Simulation summary

gas-phase oxidative addition Mo(CH2CHCH2)Cp(CO) + SiH2Cl2 → MoH(CH2CHCH2)(SiHCl2)Cp(CO) / ωB97M-V//ωB97X-D3(BJ) / κ_Eck at 100 °C for the highest-lying TS: 1.2 / κ_Eck at 200 °C for the highest-lying TS: 1.1 / κ_Eck at 300 °C for the highest-lying TS: 1.1 / κ_Eck at 400 °C for the highest-lying TS: 1.1
hydroxylated anatase TiO2(001) surface (4.7 terminal OH/nm²), C atom (in C11H24HfN3; bonded to H, 2 C and Hf; one of 5 alike) of reacted HfCp(NMe2)3 (turned into C11H24HfN3 (with H from the slab, on O)), coverage = 0.78/nm2 / HSE06 ΔSCF on r²SCAN+rVV10 geometries (remark: not checked against measurements; the real surface's full reconstruction is left out; other products may be lower) / C 1s BE shift from gas-phase CpHf(NMe2)3 (reference atom: C bonded to H, 2 C and Hf): -0.16 eV
Si(100)-2×1 slab with the dangling bond of every dimer atom saturated by one H, reaction Si-H* + SiH4 → Si-SiH3* + H2 (ligand exchange on a hydrogen-ended surface), in-plane supercell area of 1.18 nm² / r²SCAN+rVV10 / length of the new Si-Si bond in the product: 2.33 Å
(211) surface of antipolar orthorhombic (Pbca) ZrO2, long axis a, with water at a chemical potential of -1.5 eV from a free molecule's energy at 0 K, lowest termination found / r²SCAN+rVV10 (remark: this method missed its lab check) / surface energy: 1.48 J/m²
Mo1 Ni1 P2 in No. 194, crystal structure from r2SCAN / r²SCAN + Boltzmann transport with a constant mean free path (remark: not checked against measurements) / [ρ(B) − ρ(0)]/ρ(0) (orbital, B ⊥ J, mean of three axes, Bλ = 100 T nm): 1.2 % / [ρ(B) − ρ(0)]/ρ(0) (orbital, B ⊥ J, mean of three axes, Bλ = 1000 T nm): 56 % / orbital Δρ_∥/ρ_0 averaged over three axes at Bℓ = 100 T·nm: 0.57 % / orbital Δρ_∥/ρ_0 averaged over three axes at Bℓ = 1000 T·nm: 12 %
non-crystalline In-Zn oxide of metal composition In:Zn = 1:3, O atom (bonded to 1 In and 3 Zn; to 1 In and 4 Zn without the defect; 3.90 Å from the defect) at interstitial H (charge -1; as H on metal; nearest metals Zn at 1.6 Å, Zn at 1.9 Å, In at 2.7 Å, Zn at 2.9 Å and Zn at 2.9 Å) / r²SCAN (remark: such values missed their lab check; a learned potential made the glass; usually not the lowest form at this charge; includes a lasting rearrangement of the glass) / NQCC C_Q for ¹⁷O: 2.80 MHz / EFG asymmetry parameter η: 0.46
reaction of [Fe(H2O)6]³⁺ with NO3⁻ in water to give [Fe(NO3)(H2O)5]²⁺ and H2O, ligand, in any protonation state: nitrate / ωB97M-V/SMD//B3LYP-D4 with 12 explicit outer waters (remark: this method missed its lab check; the method's mean absolute error on like measurements is 1.8 log units) / decadic logarithm of the complexation constant at 25 °C: -0.3 / Δ_rG° at 25 °C: 2.0 kJ mol⁻¹
Cu in Fm-3m, La on Cu's site at the top of the slip by 1/6[11-2] on (111) / r²SCAN (remark: not checked against measurements) / ΔE_seg (site adjacent to the fault plane, nearest position, negative = segregation favored): -0.305 eV / Δγ per 1% of sites (dilute random solution estimate): -18.0 mJ/m²